{"formula": "monoclinic HfO2", "sg": "P21/c", "case": "indium replacing hafnium, charge +1, spin 1, about C1 symmetry, nucleus: Hf with 7 O at 2.04 to 2.20 Å, 2.14 Å from the atom with the most spin", "xc": "PBEsol on HSE06 geometries", "remark": "a lower, rearranged state exists; the isotropic part lacks core polarization", "isotropic hyperfine coupling constant of ¹⁷⁷Hf [MHz]": -6.94, "axial hyperfine constant b of hafnium-177 with A∥ = a + 2b [MHz]": -0.19}